Computed values

Task: estimate the CHGNet 0.3.0 (machine-learned potential) result for CoGe2 [Cmce, no. 64].
Answer: V/N 15 A^3/atom

Task: estimate the DFT (LDA) result for BaPbHgO2I2 [Cm] (remark: doubtful: it includes the strain energy of another functional's geometry).
Answer: formation energy -1.6 eV per atom